Br2 Cl1 I3 Rb2 Zr1 [Cm] by mBEEF (remark: doubtful: the cell and its end members may not have kept one structure) -> energy of mixing ΔE$_{mix}$ (reference states: Rb$_2$ZrClBr$_5$ and Rb$_2$ZrClI$_5$, both in space group I4mm) -8.853 meV atom⁻¹
Br3 Cl1 I2 Rb2 Zr1 [Fmm2] by r2SCAN+rVV10+SOC (remark: doubtful: the cell and its end members may not have kept one structure) -> energy of mixing ΔE$_{mix}$ (reference states: Rb$_2$ZrClBr$_5$ and Rb$_2$ZrClI$_5$, both in space group I4mm) 3.972 meV atom⁻¹